1. Ni growth on Ni(111) by thermal ALD with alternating pulses of Ni(acac)2 and O2, doses: 10 Pa for 2 s then 100 Pa for 10 s, with 5 s purges, acac: acetylacetonate: a mean-field microkinetic model on optB88-vdW//rev-vdW-DF2 (worse than guessing on published processes) (remark: this model missed its lab check; the growth of metal is probably false, as such processes give oxides; the model has no sink for the precursor's carbon, so any that stays limits growth; saturation is unsure, as dense layers rebuild the surface; self-limited growth) net Ni loading per cycle at T = 200 °C 1.3 atoms/nm², net Ni loading per cycle at T = 300 °C 1.9 atoms/nm², net Ni loading per cycle at T = 400 °C 2.8 atoms/nm²
2. thermal ALD of NiSi on Ni/Si-terminated NiSi(111) from NiCp2, then Si2Cl6, then H2, doses: 10 Pa for 2 s then 100 Pa for 10 s then 100 Pa for 10 s, with 5 s purges: a mean-field microkinetic model on r²SCAN+rVV10//rev-vdW-DF2 (worse than guessing on published processes) (remark: this model missed its lab check; the model has no sink for the precursor's carbon, so any that stays limits growth; no growth of NiSi, with solid C favoured; that may be false, as this functional puts deposition too far uphill) net Ni loading per cycle at T = 300 °C 0.0071 atoms/nm², net Si loading per cycle at T = 300 °C 0.00 atoms/nm²